Relaxed structures from a DFT study of Cd on In's site next to Cd on In's site in InP (F-43m)

They can include metastable forms, forms that only their symmetry keeps from distorting, and reference structures, such as a clean host or a free molecule. Many lattices were held, and may come from another functional. Learned potentials proposed many of the starting structures, and made any amorphous part.

A supercell with the defect (2 Cd, 106 In and 108 P atoms, charge -1, net moment 1 μB), relaxed in HSE06:
216
Lattice="0 0 17.7201 0 17.7203 0 -17.7203 0 0" pbc="T T T"
In -14.746 2.959 0.022
In -8.862 2.951 0.003
In -11.805 5.913 0.005
In -5.91 5.908 -0.001
In -14.766 8.857 0.001
In -8.857 8.862 0.002
In -11.81 11.809 0.003
In 0 11.816 -0.001
In -2.945 14.77 0.006
P -1.45 16.227 1.447
P -16.223 1.488 1.474
P -10.33 1.476 1.487
P -4.415 1.476 1.467
P -7.379 4.427 1.479
P -1.473 4.422 1.473
P -13.275 4.456 1.492
P -16.244 7.382 1.478
P -10.327 7.389 1.483
P -4.429 7.382 1.478
P -13.286 10.331 1.481
P -7.382 10.338 1.479
P -1.478 10.335 1.477
P -16.241 13.277 1.486
P -10.336 13.291 1.478
P -4.434 13.284 1.474
P -13.296 16.241 1.471
P -7.381 16.244 1.474
In -14.769 0.022 2.939
In -5.896 2.946 2.946
In -17.686 2.95 2.938
In -2.946 5.9 2.946
In -11.822 14.775 2.944
In -5.903 14.77 2.949
In -0.007 14.771 2.943
In -2.921 17.708 2.92
In -8.856 0 2.955
In -11.812 2.957 2.955
In -14.762 5.913 2.962
In -8.856 5.903 2.955
In -17.718 8.858 2.952
In -11.809 8.86 2.958
In -5.904 8.86 2.952
In -14.764 11.809 2.957
In -8.859 11.818 2.953
In -2.952 11.817 2.951
P -13.28 1.476 4.437
P -7.377 1.476 4.43
P -1.466 1.476 4.414
P -16.24 4.44 4.439
P -10.331 4.431 4.435
P -4.426 4.427 4.427
P -13.284 7.389 4.44
P -7.381 7.384 4.432
P -1.477 7.382 4.429
P -16.243 10.333 4.434
P -10.333 10.341 4.434
P -4.43 10.338 4.43
P -13.288 13.291 4.431
P -7.381 13.294 4.43
P -1.474 13.285 4.433
P -16.239 16.244 4.42
P -10.337 16.242 4.429
P -4.42 16.247 4.419
In -17.716 -0.001 5.897
In -11.812 0 5.91
In -5.902 0.001 5.901
In -2.946 2.946 5.896
In -14.764 2.951 5.905
In -8.858 2.95 5.908
In -11.812 5.903 5.911
In -5.905 5.903 5.904
In 0.001 5.909 5.91
In -14.765 8.862 5.91
In -8.859 8.86 5.908
In -2.953 8.859 5.904
In -17.719 11.813 5.908
In -11.814 11.818 5.907
In -5.906 11.817 5.905
In -14.77 14.772 5.902
In -8.862 14.77 5.905
In -2.949 14.769 5.902
P -16.244 1.475 7.383
P -10.337 1.477 7.389
P -4.43 1.476 7.377
P -13.288 4.427 7.388
P -7.383 4.429 7.384
P -1.478 4.427 7.379
P -16.243 7.388 7.383
P -10.335 7.384 7.386
P -4.431 7.383 7.381
P -13.287 10.338 7.385
P -7.383 10.339 7.383
P -1.479 10.337 7.382
P -16.244 13.292 7.383
P -10.337 13.294 7.386
P -4.43 13.293 7.38
P -13.292 16.244 7.386
P -7.383 16.245 7.383
P -1.475 16.244 7.38
In -14.771 -0.001 8.869
In -8.865 0 8.865
In -2.955 0 8.856
In -11.821 2.946 8.871
In -5.908 2.95 8.858
In -0.002 2.951 8.862
In -14.768 5.908 8.857
In -8.863 5.903 8.862
In -2.955 5.903 8.856
In -11.815 8.859 8.863
In -5.908 8.859 8.859
In -0.003 8.861 8.857
In -14.77 11.813 8.857
In -8.861 11.816 8.861
In -2.954 11.817 8.859
In -17.718 14.771 8.864
In -11.818 14.769 8.864
In -5.905 14.77 8.861
P -7.39 1.476 10.337
P -1.486 1.475 10.33
P -16.246 4.439 10.328
P -10.34 4.427 10.34
P -4.435 4.429 10.332
P -13.289 7.382 10.338
P -7.386 7.383 10.335
P -1.482 7.387 10.328
P -16.244 10.332 10.332
P -10.337 10.337 10.336
P -4.434 10.339 10.333
P -13.293 13.284 10.333
P -7.386 13.293 10.336
P -1.479 13.29 10.335
P -16.249 16.244 10.346
P -10.347 16.247 10.347
P -4.43 16.242 10.337
P -13.3 1.476 10.352
In -17.718 0.021 11.828
In -5.911 0 11.812
In -14.801 2.949 11.829
In -8.871 2.946 11.821
In -2.954 2.956 11.813
In -11.821 5.899 11.821
In -5.911 5.902 11.811
In -0.004 5.911 11.806
In -14.769 8.857 11.815
In -8.863 8.859 11.814
In -2.958 8.857 11.809
In -11.815 11.816 11.815
In -5.908 11.817 11.813
In -0.004 11.808 11.81
In -14.76 14.77 11.822
In -8.865 14.769 11.817
In -2.946 14.774 11.821
In -11.846 17.707 11.846
P -16.264 1.487 13.293
P -10.353 1.476 13.301
P -4.437 1.475 13.281
P -13.294 4.421 13.294
P -7.388 4.426 13.288
P -1.49 4.453 13.277
P -16.243 7.38 13.289
P -10.338 7.381 13.289
P -4.439 7.387 13.284
P -13.289 10.334 13.289
P -7.385 10.337 13.287
P -1.481 10.33 13.285
P -16.247 13.276 13.279
P -10.333 13.284 13.293
P -4.431 13.29 13.287
P -13.319 16.226 13.317
P -7.387 16.244 13.292
P -1.471 16.241 13.296
In -0.019 2.956 14.75
In -8.869 -0.002 14.771
In -2.938 0.021 14.769
Cd -14.779 0.055 14.779
In -11.83 2.949 14.801
In -5.905 2.951 14.765
In -14.772 5.896 14.773
In -8.857 5.908 14.768
In -2.961 5.911 14.763
In -11.815 8.858 14.768
In -5.91 8.86 14.764
In -0.001 8.856 14.766
In -14.768 11.816 14.766
In -8.858 11.812 14.769
In -2.957 11.808 14.763
In -17.708 14.761 14.779
In -11.823 14.77 14.759
In -5.903 14.771 14.769
P -7.384 1.475 16.243
P -1.473 1.486 16.225
P -16.243 4.419 16.244
P -10.328 4.439 16.247
P -4.439 4.439 16.241
P -13.289 7.381 16.243
P -7.384 7.388 16.244
P -1.478 7.381 16.244
P -16.244 10.333 16.243
P -10.333 10.333 16.244
P -4.434 10.332 16.243
P -13.28 13.277 16.246
P -7.384 13.292 16.243
P -1.488 13.276 16.24
P -16.243 16.2 16.242
P -10.347 16.244 16.248
P -4.421 16.244 16.238
P -13.294 1.488 16.265
In -11.828 0.021 17.718
In -5.898 -0.001 17.716
Cd -17.704 0.052 17.705
In -2.938 2.949 17.686
In -17.715 5.896 17.715
In -2.952 8.857 17.718
In -5.909 11.812 17.716
In -14.779 14.76 17.707
In -8.865 14.772 17.717
